First-principles data

Cu segregant at the N-terminated Mo(110)/WC-type TaN(0001) coincidence interface, one solute atom per 1.05 nm², matched at 15:14 surface cells, rotated by 0.4°, TaN strained by 1.4% and -0.7%; DFT-r2SCAN (remark: not checked against measurements; an idealized interface, with no sites tried inside the TaN; the fracture surfaces are metastable); E<sub>seg</sub>^FS, solute from a bulk substitutional site in Mo to the Mo fracture surface (negative = binding) -1.47 eV
Sb at a Σ = 13 (510)[001] symmetric tilt GB in body-centred cubic Mo, one solute atom per 0.76 nm²; DFT-r2SCAN (remark: not checked against measurements); ΔE<sub>seg</sub>,FS from substitutional bulk Mo, minimum-energy site on either fracture surface, negative if bound -3.52 eV
Zr segregated to the coincidence interface between Mo(110) and Si-terminated 3C-SiC(111), one solute atom per 0.84 nm², matched at 6:5 surface cells, rotated by 19.5°, SiC strained by 2.3% and 0.2%; DFT-r2SCAN (remark: not checked against measurements; an idealized interface, with no sites tried inside the SiC); E<sub>seg</sub>^FS, solute from a bulk substitutional site in Mo to the Mo fracture surface (negative = binding) -1.07 eV
Ge impurity at the Mo(110)/bcc-Ta(110) coincidence-site-lattice interface, one solute atom per 0.63 nm², matched at 9:8 surface cells, rotated by 19.5°, Ta strained by 1.1% and 1.1%; DFT-r2SCAN (remark: not checked against measurements; an idealized interface, with no sites tried inside the Ta; an atom of the conductor has entered the other material); E<sub>seg</sub>^FS, solute from a bulk substitutional site in Mo to the Mo fracture surface (negative = binding) -2.32 eV
Si-doped Mo(110)/bilayer graphene coincidence interface, one solute atom per 1.12 nm², matched at 16:22 surface cells, rotated by 6.2°, graphene strained by -0.1% and -2.6%; r2SCAN+rVV10 (remark: not checked against measurements; an idealized interface, with no sites tried inside the graphene); E<sub>seg</sub>^FS, solute from a bulk substitutional site in Mo to the Mo fracture surface (negative = binding) -1.31 eV